First-principles data

| crystal | space group | case | functional | remark | result | measured |
|---|---|---|---|---|---|---|
| Pb2B2O5 | #1 | Pb self-interstitial | r2SCAN with HSE06 band edges | further charges may be stable | (2+/+) thermodynamic transition level above the valence band edge 2.17 eV; (2+/+) thermodynamic transition level below the conduction band edge 1.60 eV; (+/0) thermodynamic transition level above the valence band edge 2.63 eV; (+/0) thermodynamic transition level below the conduction band edge 1.13 eV | - |
| wurtzite ZnO | P63mc | vacancy of O next to a vacancy of O | hybrid DFT (HSE06) | - | complex binding energy (energy released on pairing) for Fermi level in the middle of the gap -0.45 eV; complex binding energy (energy released on pairing) for Fermi level at the conduction band minimum -0.05 eV; complex binding energy (energy released on pairing) for neutral defects -0.05 eV | - |
| GdNi3 | R-3m | (0001) surface, ending in Gd over 3 Ni | DFT (r2SCAN) | - | E_vac − E_F 2.35 eV | - |
| chalcopyrite-type ZnGeP2 | - | Fe substitutional on Zn | hybrid DFT (HSE06) | - | (0/-) thermodynamic transition level above the valence band edge 1.38 eV; (0/-) thermodynamic transition level below the conduction band edge 0.51 eV | - |
| Ca2ThSi8O20 | #97 | Ca vacancy | DD-RSH-CAM | further charges may be stable | (-/2-) thermodynamic transition level above the valence band edge 3.85 eV; (-/2-) thermodynamic transition level below the conduction band edge 5.51 eV | - |
| Y2CuFeO6 | #14 | (11-3) surface, O termination above 3 O | r2SCAN+U | - | γ_surf 1.44 J/m² | - |
| Cs5FeO4 | #14 | (010) surface, Cs termination above Cs and Cs | r2SCAN+U+rVV10 | The ionisation energy lies outside the usual range, so it may be wrong | site-projected magnetic moment of the outermost Fe atoms 3.70 μB | - |
| Ca2SnGe2 | #127 | (110) surface, half a layer of Sn termination above Ca | DFT (r2SCAN) | - | surface relaxation Δz of the outer Sn atoms (relative to the slab center, outward positive) -0.40 angstrom | - |
| 3R-MoSeS | - | Nb substitutional on Mo, in the growth regime where the defect forms most readily | r2SCAN+rVV10 with HSE06 band edges | - | formation energy with the Fermi level at midgap -0.39 eV | - |
| MnSb2F12 | P-1 | (001) surface, ending in F over F, F and Sb, from the bulk band edges | hybrid DFT (HSE06) | - | IP 10.10 eV | - |
| Zr2Zn | #139 | neutral Zn vacancy, in the zinc-rich limit | DFT (r2SCAN) | - | ΔE_f 1.39 eV | - |
| Cd4Te2SeS | I-42m | N on S's site, in the growth that favours it most | r2SCAN+rVV10 with HSE06 band edges | - | formation energy with the Fermi level at midgap 2.74 eV | - |
| ThSi2-type YSi2 | I41/amd | neutral Y vacancy, Y-rich | DFT (r2SCAN) | - | ΔE_f 3.15 eV | - |
| AgSiTeO6 | #15 | (110) surface, Si termination above 2 O (out of TeO2), O, O, Te (out of TeO2) and Ag2O4 | DFT (r2SCAN) | - | γ_surf 1.20 J/m² | - |
| BaCaMgSbP | #36 | Mg vacancy | r2SCAN+rVV10 with HSE06 band edges | further charges may be stable | zero-phonon line for electron capture in charge state +2 0.75 eV; Franck–Condon relaxation energy on electron trapping by the +2 charge state 0.32 eV; ⟨ħω⟩ (e⁻ capture, initial q = +2) 19 meV; Huang–Rhys factor S (lower bound, electron capture, q = +2) 16.6; configuration-coordinate crossing-point barrier for electron capture by the +2 charge state 0.15 eV; luminescence peak if a centre of charge +2 captures an electron radiatively 0.44 eV | - |
| Rb3PO4 | #62 | (100) surface, O termination above 2 Rb, from the bulk band edges | hybrid DFT (HSE06) | - | electron affinity (EA) 0.47 eV | - |
| alpha-CsCl | - | (211) surface, CsCl termination above CsCl, from the bulk band edges | r2SCAN+rVV10 | - | IP 6.06 eV | CsCl (Pm-3m): ionisation energy = 7.71 eV (photoelectric threshold) |
| YAuGe | #186 | (10-12) surface, half a layer of Au termination above Ge and 2 Y | DFT (r2SCAN) | - | E_vac − E_F 3.53 eV | - |
| SiNF | #31 | (010) surface, F termination above Si, from the bulk band edges | hybrid DFT (HSE06) | - | electron affinity (EA) 2.40 eV | - |
| Sn3O4 | #135 | O vacancy, 8g site at (0.33, 0.83, 0.25) | r2SCAN with HSE06 band edges | - | PL FWHM (300 K, electron capture, initial charge +1) 0.51 eV | - |
| Ga4Sb3As | I-42m | (110) surface, ending in Ga2SbAs over Ga, from the bulk band edges | r2SCAN+rVV10 | - | electron affinity (EA) 4.21 eV | - |
| Ru2NbIn | Fm-3m | (111) surface, ending in half a plane of In over Ru | DFT (r2SCAN) | - | γ_surf 2.80 J/m² | - |
| C-type Sc2O3 | - | Zr substitutional on Sc complexed with an O vacancy | PBE0 | - | complex binding energy (energy released on pairing) for (Zr_Sc-V_O)³⁺ from Zr_Sc⁺ + V_O²⁺ -0.86 eV; complex binding energy (energy released on pairing) for (Zr_Sc-V_O)²⁺ from Zr_Sc⁺ + V_O⁺ -0.43 eV; complex binding energy (energy released on pairing) for (Zr_Sc-V_O)⁺ from Zr_Sc⁺ + V_O⁰ 0.11 eV; complex binding energy (energy released on pairing) for (Zr_Sc-V_O)⁰ from Zr_Sc⁰ + V_O⁰ 0.47 eV; complex binding energy (energy released on pairing) for (Zr_Sc-V_O)⁻ from Zr_Sc⁻ + V_O⁰ 0.38 eV; complex binding energy (energy released on pairing) for (Zr_Sc-V_O)²⁻ from Zr_Sc⁻ + V_O⁻ 0.25 eV | - |
| CuFe2InSe4 | #121 | (112) surface, 3 Se termination above Se, from the bulk band edges | hybrid DFT (HSE06) | - | IP 6.32 eV | - |